Computed values

1. FrAlPo2 (#15), (100)-oriented surface, film thickness 11.2 Å: PET-MAD-S 1.6 (machine-learned potential) surface energy 0.16 J/m²
2. NiAgCu4Al2 (R3m), (11-20) surface, 6.2 Å film: r²SCAN surface energy 1.46 J/m²